Computed values

Task: estimate the PBEsol ΔSCF on r2SCAN+rVV10 geometries result for an N atom (in C4H12N2Sn; bonded to 2 C and Sn, and to Al of the surface) of reacted Sn(NMe2)4 (split into C4H12N2Sn (on Al and N), C2H6N (on Al and N) and C2H6N (on Al)) on AlN(10-10) (clean surface) (surface coverage 0.59 nm⁻²) (remark: its lab check passed, but had no case like this; other products may be lower).
Answer: core-level N 1s binding energy (from the vacuum level of the adsorbate-free surface, calibrated to one measured line) 402.99 eV and core-level N 1s binding-energy shift (relative to the substrate's own line) 1.63 eV

Task: estimate the LAK on r2SCAN geometries result for an In atom (bonded to 4 O; to 5 O without the defect; 2.25 Å from the defect) at an O vacancy with one H 2.7 Å away (charge -1; as H on metal; the missing O was bonded to 4 In; the metals nearest to the vacant site are In at 1.9 Å, In at 2.3 Å, In at 2.6 Å, In at 2.7 Å and In at 2.8 Å) in amorphous In-Ga-Zn oxide (In:Ga:Zn = 3:1:1) (remark: such values missed their lab check, which had only other elements; a learned potential made the glass; it may ionize in a larger cell; metals trap two of the electrons, and in HSE06 such forms are almost never as stable as charge +1).
Answer: quadrupole coupling C_Q of ¹¹⁵In -351 MHz

Task: estimate the HSE06 ΔSCF result for a Si atom (bonded to 3 O at 1.56 to 1.59 Å; 4.1 Å from the defect's centre; 0.6 Å into the amorphous SiO2 from the interface) at an O vacancy with added S (charge +6; 2.8 Å into the amorphous InGaZnO4 from the interface) in a stack of amorphous SiO2 on amorphous InGaZnO4 (remark: atoms' shifts narrowly missed their lab check; one small model of the interface; includes a wider rearrangement of the stack; an unsure alignment; atoms move off their sites; the passivant doesn't stay bonded at the defect; the frozen core made Si's shifts 12% too large in test molecules).
Answer: core-level Si 2p binding-energy shift (relative to the same atom without the defect) 2.00 eV

Q: What does r2SCAN+rVV10 give for polar orthorhombic (Pca21) HfO2 with Ca on 6.25% of the cation sites and W on 6.25% of the cation sites (stress-free, one quasi-random Hf28Ca2W2O64 cell, uniform polarization reversal with oxygen crossing the cation planes, through Pbcm) (remark: this method missed its lab check; real films switch at far lower fields)?
A: The intrinsic coercive field from the path's steepest slope (forward) is 17.8 MV/cm and the intrinsic coercive field from the path's steepest slope (backward) is 17.7 MV/cm.

Task: estimate the PBEsol on r2SCAN geometries result for Ru dissolved in ZrSi<sub>2</sub> in Cmcm (rich limits from the elemental reference phases or the onset of spontaneous vacancy formation, neglecting secondary compound phases) (remark: not checked against measurements).
Answer: equilibrium activation energy of diffusion as an interstitial, from its most stable site (Zr-rich) 3.49 eV and equilibrium activation energy of diffusion as an interstitial, from its most stable site (Si-rich) 3.49 eV

Q: What does one-shot HSE06 on r2SCAN+rVV10 orbitals and geometries give for a free-standing (100) film of 6 cation layers cut from α-PbO2-type (Pbcn) GeO2 (indexed on a 4.3 × 5.3 × 4.8 Å cell, with 1 HF taken up on each face per 25 Å² cell) (remark: not checked against measurements; sensitive to the arrangement of H; the k-mesh can miss a band edge)?
A: The ionisation energy (mean of both faces) is 9.77 eV, the electron affinity (mean of both faces) is 5.63 eV and the calculated band gap (counting any surface states) is 4.1 eV.

Task: estimate the HSE06 ΔSCF result for an O atom (bonded to 1 B at 1.35 Å and 1 Si at 1.67 Å with an angle of 136°; bonded to the added B; 0.3 Å into the Si from the Si/SiO2 interface at the channel's lower face) at a Si dangling bond (backed by two Si and one O) with B in place of the Si (charge 0; 1.0 Å into the Si from the Si/SiO2 interface at the channel's lower face) in a stack of La-doped HfO<sub>2</sub>/SiO<sub>2</sub> dielectric stack on the (001) surface of silicon (remark: atoms' shifts narrowly missed their lab check; one small model of the interface).
Answer: core-level O 1s binding-energy shift (relative to the same atom without the defect) 0.45 eV

Task: estimate the B3LYP-D4/C-PCM result for the third intermediate in the aqueous cleavage of the Si-O bond of SiF3-OAl(OH)3⁻ (a cluster model of a silicate of Al) by H3PO4 (3 further explicit waters, etchant at 1 mol/L, associative path; at this point: adduct).
Answer: Si-O distance (bond to the leaving group) 1.836 Å

Q: What does DD-PBE0 on HSE06 geometries give for iridium at an interstitial site in alpha-Al<sub>2</sub>O<sub>3</sub> (charge -2, spin 1/2, about C1 symmetry, nucleus: Al with 6 O at 1.84 to 1.99 Å, 4.37 Å from the atom with the most spin) (remark: a lower, rearranged state exists)?
A: The quadrupole coupling eQVzz/h of ²⁷Al is -4.83 MHz and the net spin on the atom (in its Voronoi cell) is 0.011 electrons.

Q: What does r2SCAN meta-GGA give for the oxygen–oxygen complex (O<sub>i</sub>–O<sub>i</sub>) in cubic Y<sub>2</sub>O<sub>3</sub> in Ia-3 (charge -2, C1 symmetry, local vibrational mode: the highest of 4, mainly a stretch of O-O)?
A: The share of the mode's kinetic energy (on an O 1.48 Å from the defect's O) is 0.53, the share of the mode's kinetic energy (on the defect's O nearest to O) is 0.46 and the angle of the motion from a ⟨110⟩ direction (for the defect's O nearest to O) is 2 degrees.

Task: estimate the r2SCAN-D4//ωB97X-D3(BJ) result for the gas-phase formation of RuOBrF3 and HF from RuOF4 and HBr by protonolysis (remark: the same calculation in ωB97M-V missed its lab check on transition metals' reaction enthalpies).
Answer: reaction enthalpy at 298 K -48.9 kJ/mol

Q: What does optB88-vdW//rev-vdW-DF2 give for the reaction Co(iPr-amd)2* → Co(iPr-amd)* + iPr-amd* on Si-terminated CoSi2(111) precovered with 0.7 iPr-amd per nm² (1.49 nm² cell, iPr-amd: N,N'-diisopropylacetamidinate) (remark: the same calculation in rev-vdW-DF2 missed its lab check on clean surfaces' barriers; a lower path may have been missed; only an estimate, as no saddle converged)?
A: The activation barrier from the adsorbed reactant is 1.86 eV and the energy of the transition state relative to the gas-phase reactant is -0.09 eV.